Cu2Co2PtNi [P4/mmm], -0.5% biaxial strain in the (001) plane | SevenNet-l3i5 (machine-learned potential) (remark: without LO-TO splitting) | highest phonon wavenumber at q = 0 (without LO–TO splitting): 305 cm^-1
NbAsP [C2/m], +2.4% shear strain between [001] and [010] | N12 (remark: without LO-TO splitting) | highest phonon wavenumber at q = 0 (without LO–TO splitting): 399 cm^-1
Zr3NiO [Cmcm, No. 63], +0.75% biaxial strain in the (010) plane | PET-OMAD-S (machine-learned potential) (remark: without LO-TO splitting) | highest phonon wavenumber at q = 0 (without LO–TO splitting): 441 cm^-1
SrPdF6 [Fm-3m, No. 225] | r2SCAN+D3(BJ) (remark: without LO-TO splitting) | highest phonon wavenumber at q = 0 (without LO–TO splitting): 624 cm^-1
BaHgSe2 [Amm2], +2% uniaxial strain along [100] | PBEsol (remark: without LO-TO splitting) | highest phonon wavenumber at q = 0 (without LO–TO splitting): 231 cm^-1
PbGeS2 [Amm2] | r2SCAN+rVV10 (remark: without LO-TO splitting) | highest phonon wavenumber at q = 0 (without LO–TO splitting): 338 cm^-1
Ti3Sn [Pm-3m, No. 221], -0.5% uniaxial strain along [111] | HSEsol (remark: without LO-TO splitting) | highest phonon wavenumber at q = 0 (without LO–TO splitting): 267 cm^-1
GaAl4N5 [I4/m], +0.5% uniaxial strain along [001] | PBEsol (remark: without LO-TO splitting) | highest phonon wavenumber at q = 0 (without LO–TO splitting): 688 cm^-1
ordered YScSe1.5S0.5 [Pm, No. 6], -3% biaxial strain in the (001) plane | PET-OMat-S (machine-learned potential) (remark: without LO-TO splitting) | highest phonon wavenumber at q = 0 (without LO–TO splitting): 323 cm^-1
AlGeSb [R-3m, No. 166] | PBEsol (remark: without LO-TO splitting) | highest phonon wavenumber at q = 0 (without LO–TO splitting): 374 cm^-1
PtSiP2 [P-4m2] | PET-OMat-S (machine-learned potential) (remark: without LO-TO splitting) | highest phonon wavenumber at q = 0 (without LO–TO splitting): 483 cm^-1
WCo2Ni [P4/mmm, No. 123] | AM05 (remark: without LO-TO splitting) | highest phonon wavenumber at q = 0 (without LO–TO splitting): 280 cm^-1